- rocksalt SiC, +3.6% uniaxial strain along [111], other dimensions held: DFT (PBEsol) computed E_gap 0.00 eV [observed: unstrained SiC (4H, P63mc): band gap 3.27 eV]
- SnSi₃ (Fmm2, No. 42), +3% uniaxial strain along [001], other dimensions held: DFT (PBEsol) computed E_gap 0.00 eV
- AlGaN₂ (P3m1, No. 156), -1% biaxial strain in the (0001) plane: GW (G₀W₀@PBE) computed E_gap 4.18 eV
- Cr3Si-type SnMo₃: DFT (PBEsol) computed E_gap 0.00 eV